First-principles data

crystal	system	theory	remark	result
lutetium-doped Al0.75Sc0.25N, hexagonal BN-like polymorph with planarity enforced, 8.33% cation-site doping	σ = 0, single SQS configuration, Al32Sc12Lu4N48	HSE06 on r2SCAN+rVV10 geometries	this method missed its lab check	calculated band gap (counting any defect levels) 2.80 eV
antipolar Pbca phase of ZrO2 with 6.25% of the cations replaced by Y, another 6.25% by Sc and 3.12% of the O atoms removed for charge compensation	σ = 0, single SQS configuration, Zr28Y2Sc2O62	r2SCAN+rVV10	not checked against measurements	calculated band gap (counting any defect levels) 4.03 eV
anatase polymorph of TiO2	(112) layer biaxially strained by -2%, C2/c space group	HSE06 on r2SCAN+rVV10 geometries	not checked against measurements	calculated band gap 3.66 eV
sphalerite-structure Al0.75Sc0.25N:Y (4.17 at.% of cations)	σ = 0, single SQS configuration, Al34Sc12Y2N48	r2SCAN meta-GGA	the same calculation in HSE06 missed its lab check	calculated band gap (counting any defect levels) 3.18 eV
monoclinic (P21/c) HfO2 with N on 3.12% of the anion sites and F on 3.12% of the anion sites	stress-free, Hf32O60N2F2 cell	r2SCAN+rVV10	not checked against measurements	calculated band gap (counting any defect levels) 4.33 eV
Hf-site co-substituted SrHfO3 perovskite (1 Mg + 2 Ta, 8-f.u. cell)	lowest-energy configuration found, relaxed to zero stress, space group P-1	DD-PBE0 on r2SCAN+rVV10 geometries	not checked against measurements	calculated band gap 5.57 eV
polar o-ZrO2 co-doped on the cation sublattice with Y (3.12%) and Nb (3.12%)	σ = 0, single SQS configuration, Zr30YNbO64	DFT (PBEsol)	not checked against measurements	calculated band gap (counting any defect levels) 3.15 eV
monoclinic (P21/c) Hf0.5Zr0.5O2 with Lu on 12.5% of the cation sites and Ta on 12.5% of the cation sites	stress-free, one quasi-random Hf12Zr12Lu4Ta4O64 cell	HSE06 on r2SCAN+rVV10 geometries	not checked against measurements	calculated band gap (counting any defect levels) 4.99 eV